Calculated properties

| Crystal | Symmetry | Case | Theory | Result |
|---|---|---|---|---|
| NbIrCo2 | P4/mmm | -0.8% equibiaxial strain in (110) | r²SCAN | density of electronic states g(E) within roughly 0.2 eV on either side of the Fermi level 0.642 states/eV per atom; average Fermi velocity 3.602 10⁵ m/s; intraband plasma frequency ωp (isotropic average) 4.723 eV; directionally averaged resistivity–mean free path product 10.70 10⁻¹⁶ Ω m²; E(ε) − E(0) 2.994 meV/atom; average in-plane stress (tensile positive) -4.698 GPa |
| CdSiAs2 | P-4m2 | - | r²SCAN | density of electronic states g(E) within roughly 0.2 eV on either side of the Fermi level 0.056 states/eV per atom |
| antiperovskite Sc3InN | - | -3.6% [110] uniaxial strain, lateral dimensions fixed | HISS | density of electronic states g(E) within roughly 0.2 eV on either side of the Fermi level 0.394 states/eV per atom; E(ε) − E(0) 19.34 meV/atom; uniaxial stress σ (positive in tension) -10.24 GPa |
| CsCl-type RhAl | - | +2% equibiaxial strain in (111) | GGA-PBEsol | density of electronic states g(E) within roughly 0.2 eV on either side of the Fermi level 0.318 states/eV per atom; average Fermi velocity 5.130 10⁵ m/s; E(ε) − E(0) 12.69 meV/atom; average in-plane stress (tensile positive) 7.593 GPa |
| Ni2CuIn | I4/mmm | - | HSE12 | density of electronic states g(E) within roughly 0.2 eV on either side of the Fermi level 0.215 states/eV per atom; average Fermi velocity 10.95 10⁵ m/s |
| RuRh2Pd | P4/mmm | - | LDA | density of electronic states g(E) within roughly 0.2 eV on either side of the Fermi level 1.138 states/eV per atom; average Fermi velocity 4.421 10⁵ m/s |
| Ag3CuIn2 | Pm | - | LDA | density of electronic states g(E) within roughly 0.2 eV on either side of the Fermi level 0.257 states/eV per atom |
| YNiAs | P6_3/mmc | - | r²SCAN | density of electronic states g(E) within roughly 0.2 eV on either side of the Fermi level 0.426 states/eV per atom |